[DFT-r2SCAN] Ti3CH2 (R3m): mean atomic volume = 10.1 Å³ per atom
[r2SCANh] BBa₁₁KMn₂₃P₂₄ (#8): calculated density = 4.54 g cm⁻³, energy above the convex hull of competing phases = 35 meV/atom